Simulation summary

With GGA-PBEsol, we obtain for neutral Va_Hf in Ba₃Hf₂VO₉ in P-3m1 (supercell size: 30 atoms, reference: pure elements) a defect formation energy of 11.62 eV.

With MACE-MPA-0 (machine-learned potential), we obtain for neutral Ag_Sn in Ag₄SnSe₅ in I4/m (supercell size: 40 atoms, reference: pure elements) a defect formation energy of 1.30 eV.